Simulation summary

Compound; System; Method; Remark; Minimum energy thermochemically required for the reaction at 0 K [eV]
gas-phase ion-pair dissociation e⁻ + SnF4(PH3) → SnF3(PH3)⁺ + F⁻ + e⁻; -; CCSD(T)//ωB97X-D3(BJ); not checked against measurements; 9.07
gas-phase dissociative electron attachment e⁻ + BH(tBu)2 → B(tBu)2 + H⁻; -; r2SCAN-D4//ωB97X-D3(BJ); not checked against measurements; 3.49
gas-phase dissociative ionization e⁻ + Sb(NHMe)3 → Sb(NHMe)2 + NHMe⁺ (rearranged) + 2 e⁻; -; ωB97M-V//ωB97X-D3(BJ); not checked against measurements; 8.54
gas-phase dissociative ionization e⁻ + PtMe2(PMe3) → PtMe2 + PMe3⁺ + 2 e⁻; -; ωB97M-V//ωB97X-D3(BJ); not checked against measurements; 9.54
gas-phase dissociative ionization e⁻ + MoCpMe(CO) → MoCpMe + CO⁺ + 2 e⁻; -; CCSD(T)//ωB97X-D3(BJ); "not checked against measurements; some of this molecule's thresholds have a large triples correction; a ground state's spin is unsure"; 15.52
gas-phase dissociative ionization e⁻ + GeH3(SMe) → GeH3 + SMe⁺ (rearranged) + 2 e⁻; -; PBE0-D3(BJ)//ωB97X-D3(BJ); not checked against measurements; 11.10
gas-phase dissociative electron attachment e⁻ + MoEtCl4 → MoEtCl3 + Cl⁻; -; CCSD(T)//ωB97X-D3(BJ); "not checked against measurements; some of this molecule's thresholds have a large triples correction"; -1.32
the gas-phase ion-pair formation e⁻ + Sb(NMe2)2 → Sb(NMe2)⁻ + NMe2⁺ (rearranged) + e⁻; -; r2SCAN-D4//ωB97X-D3(BJ); not checked against measurements; 6.89
the gas-phase dissociative electron attachment e⁻ + Ti(NHtBu)(OMe)3 → Ti(OMe)3 + NHtBu⁻; -; r2SCAN-D4//ωB97X-D3(BJ); not checked against measurements; 2.69
the gas-phase dissociative ionization e⁻ + Sc(NMe2)2(OH) → Sc(NMe2)2⁺ + OH + 2 e⁻; -; B2GP-PLYP-D3(BJ)//ωB97X-D3(BJ); not checked against measurements; 10.89
gas-phase dissociative electron attachment e⁻ + PtCl2(PMe3) → PtCl(PMe3) + Cl⁻; -; r2SCAN-D4//ωB97X-D3(BJ); "not checked against measurements; includes a large, rough spin-orbit shift"; 0.12
gas-phase dissociative ionization e⁻ + Pt(CO)3(SMe2) → Pt(CO)2(SMe2)⁺ + CO + 2 e⁻; -; PBE0-D3(BJ)//ωB97X-D3(BJ); not checked against measurements; 8.16
gas-phase ion-pair formation e⁻ + SnCl(NMe2) → SnCl⁻ + NMe2⁺ (rearranged) + e⁻; -; r2SCAN-D4//ωB97X-D3(BJ); not checked against measurements; 7.17
gas-phase ion-pair formation e⁻ + Mg(iPr)2 → Mg(iPr)⁻ + iPr⁺ + e⁻; -; PBE0-D3(BJ)//ωB97X-D3(BJ); not checked against measurements; 8.39
the gas-phase dissociative ionization e⁻ + PMe2(tBu) → PMe2⁺ + tBu + 2 e⁻; -; PBE0-D3(BJ)//ωB97X-D3(BJ); not checked against measurements; 10.58
the gas-phase ion-pair formation e⁻ + V(O)Et3 → V(O)Et2⁻ (rearranged) + C2H5⁺ + e⁻; -; PBE0-D3(BJ)//ωB97X-D3(BJ); not checked against measurements; 8.96
FeF(CO)2 + F⁺ + 2e⁻ channel in the electron ionization of gas-phase FeF2(CO)2; -; CCSD(T)//ωB97X-D3(BJ); "not checked against measurements; a ground state's spin is unsure; spin-contaminated"; 22.12
gas-phase dissociative ionization e⁻ + GeH3(NMe2) → GeH3 + NMe2⁺ (rearranged) + 2 e⁻; -; PBE0-D3(BJ)//ωB97X-D3(BJ); not checked against measurements; 8.76
the gas-phase dissociative ionization e⁻ + SeCl(NHtBu) → SeCl + NHtBu⁺ (rearranged) + 2 e⁻; -; ωB97M-V//ωB97X-D3(BJ); not checked against measurements; 7.42
the gas-phase dissociative ionization e⁻ + PhNMe2 → C7H8N⁺ (SMILES C[N]c1ccccc1) + CH3 + 2 e⁻; parent molecule: N,N-dimethylaniline; CCSD(T)//ωB97X-D3(BJ); -; 10.60
the gas-phase ion-pair formation e⁻ + MgCl(NEtMe) → Mg(NEtMe)⁺ (rearranged) + Cl⁻ + e⁻; -; B2GP-PLYP-D3(BJ)//ωB97X-D3(BJ); not checked against measurements; 7.95
the gas-phase dissociative electron attachment e⁻ + Si(CH2tBu)Cl3 → Si(CH2tBu)Cl2 + Cl⁻; -; CCSD(T)//ωB97X-D3(BJ); not checked against measurements; 1.22
the gas-phase dissociative ionization e⁻ + TeH(NEt2) → Te(NEt2)⁺ + H + 2 e⁻; -; PBE0-D3(BJ)//ωB97X-D3(BJ); "not checked against measurements; a ground state's spin is unsure"; 9.66
gas-phase ion-pair formation e⁻ + VHEt3 → VHEt2⁺ (rearranged) + C2H5⁻ + e⁻; -; PBE0-D3(BJ)//ωB97X-D3(BJ); "not checked against measurements; a ground state's spin is unsure"; 8.74